Computed values

## a free-standing (111) film of 5 cation layers cut from polar orthorhombic (Pca21) Hf0.5Zr0.5O2, polar axis c, Hf and Zr in alternate planes, with 2 × (O replaced by NH) on each face per 45 Å² cell
one-shot HSE06 on r2SCAN+rVV10 orbitals and geometries results
remark: this method missed its lab check; sensitive to the arrangement of H; the k-mesh can miss a band edge
IP (bulk VBM, P⁺ surface): 6.18 eV
bulk-referenced ionization potential of the negatively polarized surface: 7.67 eV